crystal; space group; system; theory; result; observed
NaRuO3; Pnma; -; r²SCAN, with HSE06's ε∞; static dielectric constant κ 152.1; -
PdSi6As2; R-3m; -; r2SCAN; formation energy per atom -0.05 eV atom⁻¹; -
Nb2PdTe6; C2/m; -; r²SCAN+rVV10; compression modulus 33 GPa; -
Sr3PbSeS3; P4/mmm; -; r²SCAN+rVV10; "theoretical density 4.83 g cm⁻³; E_hull (compound itself excluded from the hull) 13 meV atom⁻¹; atomization energy per atom 4.63 eV atom⁻¹"; -
Ru2GaGe; Fm-3m; -; r²SCAN+rVV10, with independent particles; "imaginary part of the film's refractive index at 193 nm 1.72; Re(ñ) of the film at 193 nm 2.77; absorber thickness for OD = 3 at λ = 193 nm 59 nm"; -
MnRu4Ga2Ge6; I4122; double counting: fixed, bands: r2scan, kelvin: 600; r²SCAN+DMFT at 600 K with a fixed double counting; "sensitivity of the electrical resistivity to a factor-of-ten decrease in the assumed scattering rate 19 %; paramagnetic DMFT electronic thermal conductivity at 600 K 1.6 W/(m K)"; -
FeNi3B2; Fmm2; (111) surface plane; r2SCAN; surface energy σ 2.50 J/m2; -
WSb2O6; Aea2; nonmagnetic calculation; r2SCAN; "theoretical density 6.77 g cm⁻³; atomization energy per atom 5.15 eV atom⁻¹"; WSb2O6 (tungstibite, P21212): density 6.9 g/cm³ (single crystal)
Ag2MgGeTe4; I-4; -; HSE06; V/N 32.1 A^3/atom; -
YSiHBrF3; Pm; -; r2SCAN; formation energy per atom -2.65 eV atom⁻¹; -
KY2CCl2; P63/mmc; -; r2SCAN; total magnetic moment per atom 0.00 μB/atom; -
BaSr2CaSnSeS4; P1; -; r²SCAN+rVV10; E_hull (compound itself excluded from the hull) 62 meV atom⁻¹; -